* Si on Ga's site with added H near the interface of Al2SiO5 on GaN(0001), 3.5 Å into the GaN from interface 1, the Ga face, (0001), of GaN against Al2SiO5: HSE06 (remark: one site in one model; shallow levels aren't counted; the passivant doesn't stay bonded at the defect) stable defect charge at EF − EV = 0, with EV that of GaN 2 e, q (EF at GaN CBM) 0.00 e
* C on Ga's site with added H near the interface of SiO2 on the polar faces of GaN, 3.7 Å into the GaN from interface 1, the Ga face, (0001), of GaN against SiO2: r2SCAN (remark: one site in one model; shallow levels aren't counted; the passivant doesn't stay bonded at the defect) stable defect charge at EF − EV = 0, with EV that of GaN 2 e, q (EF at GaN CBM) 0.00 e
* F on N's site with added H near the interface of Si3N4 on the polar faces of GaN, 3.2 Å into the GaN from interface 1, the Ga face, (0001), of GaN against Si3N4: HSE06 (remark: one site in one model; shallow levels aren't counted; its depth differs with its charge) stable defect charge at EF − EV = 0, with EV that of GaN 3 e, q (EF at GaN CBM) 1 e
* substitutional C on the N site near the interface of Al₂O₃ on GaN(0001), 1.5 Å into the GaN from interface 1, the Ga face, (0001), of GaN against Al2O3: HISS (remark: one site in one model; shallow levels aren't counted; includes a wider rearrangement of the stack; its depth differs with its charge) stable defect charge at EF − EV = 0, with EV that of GaN 4 e, q (EF at GaN CBM) -1 e
* interstitial O in the near-interface region of the HfO₂/GaN(0001) system, 3.5 Å into the amorphous HfO2 from interface 1, the Ga face, (0001), of GaN against HfO2, bonded to 3 Hf + 1 O at charge 0, bonded to 4 Hf at charge -2: TASK (remark: one site in one model; shallow levels aren't counted; includes a wider rearrangement of the stack) stable defect charge at EF − EV = 0, with EV that of GaN 0.00 e, q (EF at GaN CBM) -2 e